bixbyite In2O3 (Ia-3), Ni atom occupying an In lattice site (Ni_In), S6-symmetric In site, charge -1, 2 unpaired electrons / DFT-r2SCAN / nickel–oxygen distance for the 6 closest oxygen neighbors: 2.14 Å / spring constant along the Ni–O axis for each of the 6 nearest O atoms: 1.0 eV/Å²